Computed values

According to r²SCAN, AuTa14S2 in R-3 has a R at λ = 450 nm of 53 %, a R at λ = 550 nm of 55 %, a R at λ = 633 nm of 57 % and a R at λ = 650 nm of 57 %.

According to r2SCAN+U shifted to the HSE06 gap, Fe2YSr3O8 in Cm has a RI (long-wavelength limit) of 2.63, an optical permittivity ε_opt of 6.92, a static electronic birefringence of 0.707, an optical anisotropy Δn (589 nm) of 0.353, an absorption threshold for vertical transitions at α = 1 μm⁻¹ of 1.30 eV and a calculated offset of the absorption onset above the band gap of 0.18 eV.

At the r²SCAN level, Ga6PdCa in P4/mmm shows a Pd quadrupolar coupling magnitude of 27.4 MHz and a highest Pd NQR frequency of 8.23 MHz.

At the r²SCAN level, PtCoSc4 in C2/c shows a scandium 3d occupation number per atom of 1.8, a scandium 3d band centre (filled states only, Fermi level at zero) of -1.85 eV, a cobalt 3d occupation number per atom of 8.0, a cobalt 3d band centre (filled states only, Fermi level at zero) of -2.01 eV, a platinum 5d occupation number per atom of 9.0 and a platinum 5d band centre (filled states only, Fermi level at zero) of -3.99 eV.